We ran PBE+D3(BJ) on a 2D form of trigonal HfSSe (P3m1, #156) (number of layers: 5) and found that its mean distance to the closest neighbouring atom is 2.580 Å, its vertical distance between the top and bottom atoms is 26.76 Å and its average spacing between neighboring layers is 5.930 Å. We ran DFT (PBE) on orthorhombic sulfur(001) (Cmmm, #65) (7.7 Å thick film) and found that its specific surface energy is 0.0 J/m². When monoclinic HfS2Se2Sn (P2/m, #10) is calculated with PET-OMAD-S+D3(BJ) (machine-learned potential), the Voigt–Reuss–Hill shear modulus is 26.98 GPa, the VRH Young's modulus is 66.85 GPa and the Poisson's ratio (Voigt–Reuss–Hill average) is 0.239. We ran DFT (PBE) on a neutral Ga-on-Al antisite (site 2 of 5) in GaAl5N6 (Cm) (36-atom cell, from the pure elements) (remark: doubtful: it includes the strain energy of another functional's geometry) and found that its formation energy is 2.0 eV. We ran DFT (PBEsol) on orthorhombic O4TaTi (Cmmm, #65) (biaxial ε_∥ = -1% on (100) ≡ {110}_tet) and found that its a is 6.642 Å, its lattice parameter b is 6.680 Å and its cell parameter along the c axis is 2.954 Å. We ran optB88-vdW on rhombohedral AlCdIn3MgO8 (R3m, #160) and found that its calculated band gap is 1.7 eV. When AlBMo MAB phase(001) (7.7 Å thick film) is calculated with DFT (r2SCAN), the density of states within about 0.2 eV of the Fermi energy is 0.456 states/eV per atom. When the (001) surface of IrRu2NiGe2 (P-4m2) (6.2 Å film) is calculated with DFT (PBEsol), the density of states within about 0.2 eV of the Fermi energy is 1.427 states/eV per atom.